HISS predicts that CrGe (P2_13, no. 198) (under biaxial strain of +1% in the (001) plane) (remark: doubtful) has a mean atomic volume of 17.0 A^3/atom.
hybrid DFT (HSE06) predicts that BaPtAs2 (P2/m, no. 10) has a mean atomic volume of 25.4 A^3/atom.
hybrid DFT (HSE06) predicts that FeCo4Ga3 (P4/mmm, no. 123) (remark: doubtful) has a mean atomic volume of 12.0 A^3/atom.
r2SCAN+D3(BJ) gives NiCuC4N4 (Cmcm, no. 63) a mean atomic volume of 14.6 A^3/atom.
DFT (LDA) gives Mg2AuRh (Fm-3m) a mean atomic volume of 15.2 A^3/atom.
r2SCAN+D3(BJ)-ATM gives In3Al2Sb2As3 (R3m, no. 160) (uniaxial strain ε = +2% along [1-100]) a mean atomic volume of 28.7 A^3/atom.
DFT (LDA) predicts that Ti2ZnN MAX phase has a mean atomic volume of 12.4 A^3/atom.
r2SCAN+SOC gives Ag2Ru5 (I4/mmm, no. 139) a mean atomic volume of 14.6 A^3/atom.